Calculated properties

r2SCAN molecular dynamics predicts that the recoil ejection of Cl from the surface of initially clean Cu(110) with 5.6 Cl atoms added per nm² (4.052 eV Cl recoil perpendicular to and away from the surface, outermost site, 2 Cl–Cu surface bonds, cell area 0.72 nm², 0 K, one run) has a rise of the Cl (at 13.05 fs) of 0.59 Å, a rise of the Cl (at 24.71 fs) of 1.03 Å, a rise of the Cl (at 42.17 fs) of 1.56 Å, a rise of the Cl (at 64.97 fs) of 2.08 Å and a rise of the Cl (at 87.19 fs) of 2.51 Å.